{"compound": "rock-salt PbTe", "space_group": "Fm-3m", "system": "+1.5% uniaxial strain along [001]", "method": "GW (G0W0 from PBE)", "calculated bandgap energy [eV]": 1.16, "measured": "unstrained PbTe (rock salt, Fm-3m): band gap = 0.31 eV (300 K)"}